Simulation summary

Formula  Symmetry  Case  Theory  Result
monoclinic Mn2S6Sn  C2/m  neutral sulfur vacancy (next to 3 Mn), supercell of 27 atoms  rVV10  net spin magnetisation per cell 17.93 μ_B; highest spin magnetic moment among all atomic sites 2.990 μ_B
monoclinic AsIn7P6  C2  neutral indium vacancy (site 1 of 4), supercell of 28 atoms  DFT-r2SCAN  computed max. energy gap near EF 0.817 eV; computed E_gap (HOMO-LUMO) 0.000 eV